{"compound": "AuPd6Fe", "space_group": "C2/m, no. 12", "system": "(0 0 1) facet", "method": "r2SCAN", "surface energy γ [J m⁻²]": 1.64}